DFT results

## AlInBeS4 [I-4, tetragonal]
mBEEF results
calculated band gap: 3.0 eV

## GaPtZr [P6_3/mmc, hexagonal], uniaxially strained by -0.75% along [11-20]
PBEsol results
volume: 17 Å³ per atom

## Al2AgLiTe4 [I-4, tetragonal]
PBE0 results
calculated smallest direct gap: 3.325 eV

## AlGeO3 [P-31m, trigonal]
MS-B86bl results
volume: 12 Å³ per atom